harmonic transition-state theory on RPBE//rev-vdW-DF2 predicts that the reaction N2H4* → 2 NH2* on Rh(111) precovered with 1.9 (MeCp) per nm² (1.57 nm² cell) has a log10 of the forward rate constant in s⁻¹ (200 °C) of 7.1, a log10 of the forward rate constant in s⁻¹ (300 °C) of 8.0, a log10 of the forward rate constant in s⁻¹ (400 °C) of 8.6 and a log10 of the backward rate constant in s⁻¹ (300 °C, per site at unit coverages) of -3.2.
r²SCAN+rVV10 gives a gain peak (mostly the C-H stretch of CH3 bonded to N; the lower in wavenumber of 2 such) in the infrared difference spectrum (after less before, reacting groups only, field normal to the surface, 20 cm-1 line width) of the step Hf(NMe2)4 → Hf(NMe2)3* + NMe2* on adsorbate-free Ge(100) with tilted dimers in a p(2×2) arrangement (1.3 nm² cell) (remark: not checked against measurements; the product may have lower forms) an infrared intensity gained (per cell, as that of one line of the same height) of 18 km/mol.